[DFT-PBEsol] IrF₄ (iridium tetrafluoride) in Fdd2, No. 43: volume = 13.1 Å³ per atom
[r2SCAN+SOC] BaAgBi in P6̄m2, No. 187, (112̄0) surface plane, slab thickness = 12.2 Å (remark: doubtful: the gap is so narrow that the bands may be crossed or inverted): theoretical smallest direct gap = 0.063 eV
[DFT-HSE06] In6GaSn2 in C2/m, neutral Ga-on-In antisite (next to 9 In and 2 Sn), 27-atom cell, from the pure elements (remark: doubtful: it includes the strain energy of another functional's geometry): defect formation energy = 0.19 eV
[DFT-r2SCAN] La₃Ga₃Al in P1̄, No. 2, neutral v_Ga (next to 2 Ga), 28-atom host supercell: density of states within about 0.4 eV of the Fermi level = 0.736 states/eV per atom
[PBEsol+D3(BJ)] BaCu2P2 in P4/nmm, (100) surface, 8.5 Å film (remark: doubtful: it includes the strain energy of another functional's geometry): surface energy = 1.36 J/m²
[SevenNet-l3i5 (machine-learned potential)] IrCo6Pt in P-6m2, neutral Co vacancy (site 1 of 2), 24-atom cell, from the pure elements: defect formation energy = 1.06 eV
[DFT-r2SCAN] FeNi₇ in I4/mmm, No. 139: density of states within about 0.4 eV of the Fermi level = 0.870 states/eV per atom, largest spin moment on one atom = 3.087 μB
[DFT-r2SCAN] MoPt₂Ag in P4/mmm, No. 123, (110) surface plane, slab thickness = 5.9 Å: density of states within about 0.2 eV of the Fermi level = 0.590 states/eV per atom
[rMGGAC] MgCN2 in R-3m, Ta substituting for Mg, 1 in 16: net spin moment of the cell = 3.013 μB, largest spin moment on one atom = 1.862 μB
[PET-OMAD-S (machine-learned potential)] In₁₀N₂As₅PSb₂ in Pm, No. 6: shear modulus (Hill average) = 20.61 GPa, Young's modulus (Hill average) = 55.18 GPa, highest zone-centre vibration of the computed cell = 496.2 cm⁻¹, Poisson's ratio (Hill average) = 0.339, Vickers hardness (empirical estimate) = 3.112 GPa, longitudinal speed of sound in a polycrystal = 3.829 km/s
[MACE-MPA-0 (machine-learned potential)] GaAl₂B₂N₅ in Imm2, No. 44, (010) surface plane, slab thickness = 21.4 Å: surface energy = 2.44 J/m²
[WC] SrAg₂S₂ in Fddd, No. 70, K_Sr, 1 out of 6 (remark: doubtful: it includes the strain energy of another functional's geometry): substitution energy = 3.05 eV